According to r2SCAN+rVV10, Pd_4/θ-TaN(0001):NH (1 ML, on the next N sites) (lowest total energy among the structures sampled, no cluster-surface reaction) (remark: this method missed its lab check; rests on an intact structure that is metastable against reacting with the surface; the program warned about an electronic state; the slab's magnetism may be an artefact; an idealized termination) has an energy to split into adsorbed clusters of 2 and 2 atoms of 2.82 eV.